Computed values

Crystal	Method	Remark	Migration barrier of the pair of substitutional Au and a vacancy on Cu sites (along [001]) [eV]	Migration barrier of the pair of substitutional Au and a vacancy on Cu sites (along [1-30]) [eV]	Migration barrier of the Au interstitial or interstitialcy (along [001]) [eV]	Migration barrier of the Au interstitial or interstitialcy (along [1-30]) [eV]
gold diffusion along the Σ5 (310)[001] symmetric tilt grain boundary in fcc copper	GGA-PBEsol	the same calculation in r2SCAN missed its lab check	1.01	1.22	1.20	1.35